Computed values

| Formula | Case | Theory | Remark | Result |
|---|---|---|---|---|
| AlAs | C_As-O_As pair, minimum-energy configuration at every charge state | DD-r²SCAN | the pair may not be bound; not checked against measurements | (-2/0) CTL above the VBM 1.93 eV; pressure dependence of the (0/-2) level above EV, d(ET − EV)/dP -11 meV/GPa; pressure coefficient of the depth of the (0/-2) charge transition level below the conduction band edge -8 meV/GPa |
| aqueous germanium–hydrogen bond oxidation in the GeH(SiH₃)(OH)–H cluster model of SiGe with HO₂⁻ as the oxidizing agent | reactants plus 3 explicit H2O, etchant conc. 1 M, multistep oxidative route | r²SCAN-D4/SMD//B3LYP-D4 | this method missed its lab check; no saddle was found, so a constrained structure stands in for it | free energy of the Ge–O bond-forming transition state TS1 relative to the isolated reactants at 25 °C 19.6 kJ mol⁻¹ |
| polar orthorhombic (Pca21) Hf0.5Zr0.5O2 with Sm on 6.25% of the cation sites and compensating vacancies on 1.56% of the O sites | stress-free, one quasi-random Hf15Zr15Sm2O63 cell | DFT (r2SCAN) | not checked against measurements | Hill-averaged bulk modulus 202 GPa; VRH shear modulus 101 GPa |
| Si₂N₂O in the amorphous state | reaction Si-N + HF → Si-F + H-N of one molecule with one Si-N bond, single site chosen for a low-energy transition state: bond length 1.63 Å, Si under attack with 3 N and 1 O neighbors, departing N with 2 Si neighbors and a bond angle of 126° | rev-vdW-DF2 on r²SCAN+rVV10 geometries | the same calculation in r2SCAN+rVV10 missed its lab check on reaction energies; a learned potential made the glass; the molecule splits at another bond first; the attacked bond doesn't fully break | reaction energy relative to the gas-phase molecule and the pristine glass (negative = exothermic) -0.72 eV |
| AlCl/Co(0001) | - | rev-vdW-DF2 | - | adsorption zero-point energy difference, adsorbed minus free state 0.04 eV; Bader net charge Q_ads 0.82 e; ΔΦ upon adsorption (1 adsorbate per 0.85 nm²) 0.28 eV; highest-frequency harmonic mode of the adsorbate 565 cm^-1 |
| pair of neutral N and Ge atoms in vacuum | lowest-energy spin-unrestricted solution found | scalar-relativistic r²SCAN | - | spin-squared expectation value ⟨S²⟩ at 0.9 Å 0.75; spin-squared expectation value ⟨S²⟩ at 1 Å 0.76; spin-squared expectation value ⟨S²⟩ at 1.1 Å 0.76; spin-squared expectation value ⟨S²⟩ at 1.2 Å 0.76; spin-squared expectation value ⟨S²⟩ at 1.3 Å 0.76; spin-squared expectation value ⟨S²⟩ at 1.4 Å 0.76 |
| monoclinic ZrO₂ | H_O defect, 4e Wyckoff site with mixed coordination by zirconium (3) and oxygen (1), ⟨d⟩ = 2.21 Å over all neighbours | hybrid DFT (HSE06) | a charge may not be stable; this method missed its lab check on levels | FWHM at room temperature of the luminescence from hole capture by a centre of charge 0 0.63 eV |
| amorphous TiO2 with 4.1 OH per nm² | reaction O-H* + Ru(EtCp)2 → O-Ru(EtCp)* + EtCpH (Ru(EtCp)2 = bis(ethylcyclopentadienyl)ruthenium) at a full inhibitor layer of 3-hexyne (bound by hexyne + H* → C6H11*; 2.7 per nm²), less one molecule per cell,, 1.46 nm² cell | r²SCAN+rVV10 | not checked against measurements; one patch of a glass that a learned potential made | final-state energy with products adsorbed, relative to reactants at infinite separation -0.08 eV |